First-principles data

InGaTeO₆ (space group No. 102)
functional: DFT (r2SCAN)
r2SCAN work of adhesion to Ag(001): 1.12 J/m^2
r2SCAN interface energy with Ag(001): 1.12 J/m^2
ratio of work of adhesion to work of cohesion for the interface with Ag(001) (DFT-r2SCAN): 0.56

zinc sulfide (space group No. 136), partner: Ag(001)
functional: DFT (r2SCAN)
r2SCAN work of adhesion to Ag(001): 0.44 J/m^2
ratio of work of adhesion to work of cohesion for the interface with Ag(001) (DFT-r2SCAN): 0.22
r2SCAN interface energy with Ag(001): 0.91 J/m^2

LaBN2 (space group R-3c), partner: Ag(001)
functional: DFT (r2SCAN)
r2SCAN work of adhesion to Ag(001): 0.78 J/m^2
ratio of work of adhesion to work of cohesion for the interface with Ag(001) (DFT-r2SCAN): 0.39
r2SCAN interface energy with Ag(001): 1.46 J/m^2

GaAlTeO6 (space group P42nm), partner: Ag(001)
functional: DFT (r2SCAN)
r2SCAN work of adhesion to Ag(001): 1.29 J/m^2